Calculated properties

Formula	Space group	Case	Functional	Remark	Result
tetragonal Ca₂YAg(110)	P4mm	thickness t = 7.7 Å	DFT (PBEsol)	-	workfunction 2.89 eV
orthorhombic InGaAsSb	P222₁	Bi atom occupying a Sb lattice site, 1/8 substitution	HISS	-	theoretical max. energy gap near E_F 0.295 eV; theoretical HOMO-LUMO gap 0.295 eV
tetragonal Hf₂NbCN₂(110)	I4mm	thickness t = 11.2 Å	HSEsol	-	theoretical bandgap 0.00 eV
hexagonal Ta₇BiGa₄C₄	P6̄m2	intermediate pair	TM	-	N(E) within ~0.4 eV of E_F 0.385 states/eV per atom
Ag12InSn3	P4/mmm	-	r2SCAN meta-GGA	-	N(E) within ~0.4 eV of E_F 0.312 states/eV per atom
Cd3HgZn2Se6	Cm	neutral Se vacancy (next to 1 Cd, 1 Hg and 2 Zn), 36-atom cell, from the pure elements	PET-OMat-S+D3(BJ) (machine-learned potential)	-	formation enthalpy 1.75 eV
cubic Co₂GaGe	Fm3̄m	neutral Ge-on-Co antisite defect, periodic cell with 32 atoms	DFT (PBEsol)	-	N(E) within ~0.4 eV of E_F 0.580 states/eV per atom; spin polarization near E_F -5.02 %; total spin magnetic moment of the cell 8.441 μB; maximum site-projected spin moment 0.637 μB
tetragonal La₃Cu₂BiO₈	P4mm	-	r2SCAN+rVV10	doubtful	N(E) within ~0.4 eV of E_F 0.177 states/eV per atom
monoclinic Mo₂STe₂Se	Pm	-	rev-vdW-DF2	-	theoretical bandgap 0.00 eV
rhombohedral Cd₃ZnSTe₃(112̄0)	R3m	thickness t = 8.8 Å	HSE06 hybrid DFT	-	theoretical bandgap 2.26 eV
rhombohedral GaAl₂B₂As₅	R3m	-	DFT (PBEsol)	-	Hill shear modulus 52.15 GPa; isotropic Young's modulus in the Voigt–Reuss–Hill (VRH) scheme 130.2 GPa; C11 155.3 GPa; C12 45.31 GPa; C13 43.61 GPa
hexagonal Mg₃Y₃AgZn₂	P6̄2m	-	DFT (PBEsol)	-	theoretical bandgap 0.00 eV